Relaxed structures from a DFT study of the gas-phase ligand exchange TaHBr4 + AlH3 → TaH2Br3 + AlH2Br

They can include metastable forms and fragments. Learned potentials proposed many of the starting structures.

The products' complex (1 Al, 4 Br, 4 H and 1 Ta atoms, singlet), relaxed in ωB97X-D3(BJ):
10
pbc="F F F"
Ta 0.227 -0.188 1.172
Br 1.845 -1.879 1.728
Br -1.246 -1.097 -2.804
Br 1.268 2.021 1.303
Br -1.669 -0.28 2.652
H -0.564 -1.286 0.072
Al -0.209 0.412 -1.494
H 1.048 -0.189 -0.51
H -0.939 0.714 0.018
H 0.239 1.772 -2.137

The reactants' complex (1 Al, 4 Br, 4 H and 1 Ta atoms, singlet), relaxed in ωB97X-D3(BJ):
10
pbc="F F F"
Ta 1.013 -0.503 0.039
Br 2.839 0.106 -1.424
Br -0.134 -1.931 -1.585
Br 1.36 1.321 1.634
Br 1.531 -2.281 1.595
H 0.001 0.828 -0.838
Al -1.533 0.762 -0.06
H -2.617 0.139 -1.018
H -1.75 2.031 0.845
H -0.71 -0.473 0.813
